First-principles data

At the r2SCAN meta-GGA level, Zr diffusion along the Σ3 (111)[1-10] symmetric tilt grain boundary in fcc Cu (remark: this method missed its lab check) shows an energy of the substitutional Zr above the most stable state of Zr there of 0.00 eV and an energy of the pair of substitutional Zr and a vacancy on Cu sites above the most stable state of Zr there of 0.81 eV.
At the DFT (PBEsol) level, Zr diffusion in Rh (bulk) (remark: the same calculation in r2SCAN missed its lab check) shows an energy of the substitutional Zr above the most stable state of Zr there of 0.00 eV and an energy of the pair of substitutional Zr and a vacancy on Rh sites above the most stable state of Zr there of 1.87 eV.